Formula, System, Theory, Remark, Shortest bond length Mo-Mo [Å], Longest bond length Mo-Mo [Å], Bond length Mo-Cl (to the adsorbate) [Å]
clean Mo(110), "surface Mo atom (bonded to 10 Mo, and to Cl of the adsorbate; level with the adsorbate-free surface's top heavy atom; one of 9 alike) beside reacted SnCl4 (split into Sn (on Mo) and 4 × Cl (on Mo)), adsorption density 0.89 nm⁻²", r²SCAN+rVV10, other products may be lower, 2.63, 3.18, 2.59